Simulation summary

Formula  Symmetry  Method  Result
ScAg2GaS4  I-4  MS-B86bl  effective mass of electrons 1.00 m0
ZrRh2  P63/mmc  LDA  mean atomic volume 15.4 Å^3/atom